Formula; Space group; Case; Method; Remark; Vacuum work function [eV]
monoclinic CuAu2Pd2; C2/m; (110) face, 10.6 Å slab; PBEsol; -; 5.0
tetragonal Co4NbTi5; P4/mmm; (110) face, 6.3 Å slab; PBEsol; -; 4.2
orthorhombic Zn3CuSr; Cmcm; (100) face, 12.0 Å slab; HSE06; -; 3.4
MgY6Ru5; Immm; (001) surface, 21.6 Å film; mBEEF; -; 3.5
tetragonal FeBaSi3; I4mm; (100) face, 8.5 Å slab; PBEsol; -; 3.3
Sn3AsTe2; C2/m; (001) surface, 13.1 Å film; vdW-DF3-opt1; -; 4.8
orthorhombic Co3Fe2Mn; Cmmm; (010) face, 8.0 Å slab; r2SCAN; -; 4.8
tetragonal Ti3CN2; P4/nmm; (100) face, 4.5 Å slab; r2SCAN; -; 3.5
tetragonal GaCo4Sc5; P4/mmm; (110) face, 8.8 Å slab; LDA; -; 4.0
Hf2Zr3N5; I4/mmm; (001) surface, 11.3 Å film; r2SCAN+SOC; doubtful; 2.2
GaNi2Mg; -; thin film exposing the (110) face, thickness ~8 Å, In replacing the outermost Ga atoms; HSE06; -; 4.2
tetragonal AlNi2Nb; P4/mmm; (110) face, 17.6 Å slab; LDA; -; 4.6